[r2SCAN+U] ZnCr2O4 (space group Fd-3m): spin polarisation of a current along its best direction = 0.0 %, largest altermagnetic splitting = 0.00 eV, mean altermagnetic splitting = 0.000 eV, lead of the best altermagnetic order over the best other = -2.2 meV per magnetic atom
[r2SCAN] Na2YbHfF8 (space group I-4): volume = 13 Å³ per atom
[r2SCAN+U+rVV10] NaFeCl4 (space group Cmc21): largest atomic moment = 3.96 μB, magnetisation = 0.00 T, lead of parallel spins over the best other order = -123.7 meV per magnetic atom
[r2SCAN] half-Heusler LuNiSb (space group F-43m): energy to give off solid Sb = 1.93 eV per Sb atom, mass that the first step gives off as Sb = 17.1 %
[r2SCAN+rVV10] Co3(AsO4)2 (space group R-3m): calculated least direct gap = 0.95 eV
[r2SCAN+rVV10] NaBe2(BO3)Cl2 (space group R32): bulk modulus = 60 GPa
[r2SCAN+U] RbCrHfF7 (space group Cm): energy of formation = -3.5 eV per atom
[r2SCAN] KMoF4 (space group Fdd2): largest atomic moment = 1.56 μB, magnetisation = 0.00 T, lead of parallel spins over the best other order = -26 meV per magnetic atom
[the Bethe-Salpeter equation (on r2SCAN's bands, from HSE06's gap)] Li2CaSiO4 (space group I-42m), gap: HSE06: photon energy of the first bright exciton (counted from HSE06's gap) = 6.74 eV
[RPBE] Li5DyS4 (space group R-3m), compare: mixture (remark: 4f levels left out): volume in RPBE = 19.89 Å³ per atom, formation energy in RPBE = -1.472 eV per atom
[r2SCAN] InNbO3 (space group R3): volume = 15 Å³ per atom
[r2SCAN+U] Co2AlO4 (space group Imma): energy of formation = -2.1 eV per atom
[r2SCAN+U] Cs3Fe2W9O30 (space group P1): volume = 15 Å³ per atom
[r2SCAN] BaCO3 (space group R-3c): calculated least direct gap = 4.84 eV
[HSE06] Ca2CuZn2P3 (space group P63/mmc): calculated band gap = 0.9 eV
[HSE06] Sr(NO2)2 (space group P-1): calculated band gap = 4.5 eV